At the optB88-vdW on rev-vdW-DF2 geometries level, an ordered monolayer of the amine C8H19N (R-NH2 → RNH2*, R = octyl) on Ag(111) (clean surface) (remark: this kind of calculation missed its lab check; at one density or more, not every molecule is bonded to the surface) shows a packing density with the lowest energy per molecule (out of 3.97, 4.63 and 5.56) of 5.56 molecules/nm².